Simulation summary

| Formula | Symmetry | Case | Method | Remark | Result |
|---|---|---|---|---|---|
| m-hafnium(IV) oxide | - | Se on the O site, Wyckoff 4e, neighbour shell 3 × Hf + 1 × O, d_avg = 2.19 Å | r2SCAN with HSE06 band edges | a further charge may be stable | highest stable charge 6 e |
| GeSi3 | P-4m2 | interstitial F, an ordered alloy | DFT-HSE06 | a lower state may be missing; this method missed its lab check | highest stable charge 1 e; lowest stable charge -1 e |
| α-trisilicon tetranitride | #159 | Re on the Si site, 6c site, 4-fold coordinated by nitrogen, average site–N distance 1.74 Å | DFT-HSE06 | - | highest stable charge 2 e |
| gallium monoarsenide | - | Br on the As site | DFT-HSE06 | a further charge may be stable | highest stable charge 2 e; lowest stable charge 0.00 e |
| ferroelectric lithium metatantalate | #161 | Ru on the Li site | r2SCAN with HSE06 band edges | a further charge may be stable; the carriers may be the host's own; a charge may not be stable | highest stable charge 5 e |
| Al3N4Y | #8 | C on the Al site, ordered-alloy cell, site 2a, N coordination number 4, mean interatomic distance to these N atoms 1.96 Å | DFT-HSE06 | a further charge may be stable; this method missed its lab check | highest stable charge 1 e; lowest stable charge -1 e |
| ZrO2 | P42/nmc | interstitial Mg | DFT-HSE06 | a lower state may be missing; a further charge may be stable; this method missed its lab check | highest stable charge 2 e; lowest stable charge 0.00 e |
| alpha-germanium(II) telluride | #160 | Mo on the Ge site | DFT-HSE06 | a further charge may be stable; this method missed its lab check | highest stable charge 1 e; lowest stable charge 0.00 e |
| zinc-blende cadmium monosulfide | - | Ti on the Cd site | DD-RSH-CAM | this method missed its lab check | highest stable charge 2 e; lowest stable charge 0.00 e |
| c-diindium trioxide | - | Ta on the In site, Wyckoff position 24d, coordinated by 6 O at an average distance of 2.19 Å | DD-RSH-CAM | a further charge may be stable | highest stable charge 2 e; lowest stable charge 0.00 e |
| zinc monoselenide | - | Br on the Se site | DD-RSH-CAM | this method missed its lab check | highest stable charge 1 e; lowest stable charge 0.00 e |
| Sn_Mo–V_S complex in free-standing monolayer 2H-MoS2 | - | - | DFT-HSE06 | a charge is only barely stable | highest stable charge 1 e; lowest stable charge -2 e |